1. KLuO2 [P63/mmc], at 5 GPa: r2SCAN atomic volume 14.6 Å3/atom
2. Cr3Pt13 [Amm2]: PBEsol (remark: not the ground state) atomic volume 14.6 Å3/atom
3. Sn2TiO4 [P42/mbc]: r2SCAN atomic volume 15.5 Å3/atom
4. CaNi2Pd2Pb6 [Amm2]: r2SCAN atomic volume 22.7 Å3/atom
5. V3CoNi2Si3 [P3m1]: r2SCAN atomic volume 13.4 Å3/atom
6. IrIn2BiO8 [Cmmm], +1.6% biaxial strain in the (001) plane: SevenNet-l3i5 (machine-learned potential) atomic volume 13.5 Å3/atom
7. VPtSe3Te [Cm], +3% biaxial strain in the (100) plane: rev-vdW-DF2 atomic volume 22.2 Å3/atom
8. SiN2 [Pa-3], -1.2% uniaxial strain along [001]: GFN1-xTB (tight binding) atomic volume 7.6 Å3/atom